{"compound": "initially bare monoclinic HfO2(-111), then modified (O replaced by 2 F: 0.8 per nm²)", "system": "recoil ejection of HfF from the surface, kick along the outward normal to the group HfF as a whole with ligands that it shared with its neighbours, which has 6 Hf-O and 2 F-Hf bonds to the surface and whose Hf lies 1.59 Å below the highest atom, 1.31 nm² cell at 0 K, one trajectory after a recoil of 22.75 eV, the departing fragment being the kicked atoms with any ligands that hung on them, less any that have broken away", "method": "r2SCAN molecular dynamics", "remark": "may be off, as the trajectory didn't conserve energy well", "rise of the leaving fragment at t = 12.67 fs [Å]": 0.59, "rise of the leaving fragment at t = 22.8 fs [Å]": 1.03, "rise of the leaving fragment at t = 35.78 fs [Å]": 1.55, "rise of the leaving fragment at t = 49.22 fs [Å]": 2.04, "rise of the leaving fragment at t = 64.9 fs [Å]": 2.55, "rise of the leaving fragment at t = 82.01 fs [Å]": 3.04}
{"compound": "monolayer of MoS2, then modified (S replaced by 2 O: 2.9 per nm²)", "system": "recoil ejection of SO from the surface, 2.449 eV kick of the SO group as a whole away from the surface along its normal, attached through 2 S-O bonds, S 0.87 Å below the topmost atom, 1.40 nm² cell at 0 K, one trajectory, fragment = kicked atoms with any co-departing ligands, minus dropped ones", "method": "r2SCAN molecular dynamics", "remark": "may be off, as the trajectory didn't conserve energy well", "rise of the leaving fragment at t = 19.81 fs [Å]": 0.57, "rise of the leaving fragment at t = 40.81 fs [Å]": 1.03, "rise of the leaving fragment at t = 67.81 fs [Å]": 1.51, "rise of the leaving fragment at t = 103.81 fs [Å]": 2.01, "rise of the leaving fragment at t = 163.81 fs [Å]": 2.51, "rise of the leaving fragment at t = 394.8 fs [Å]": 3.01}